Q: What does rev-vdW-DF2 give for the reaction CO2* → CO* + O* on Ni-terminated δ-Ni2Si(100) (axes b < a < c) precovered with 5.7 CO per nm² (1.05 nm² cell) (remark: the layer rearranges into a higher form than its reference, and a lower one may exist)?
A: The length of the breaking O-C bond in the transition state is 1.67 Å, the magnitude of the imaginary vibrational wavenumber at the saddle point, slab kept rigid is 439 1/cm, the net charge on the adsorbate at the saddle point (Bader partitioning) is -1.22 e and the ZPE correction to the forward barrier is -0.07 eV.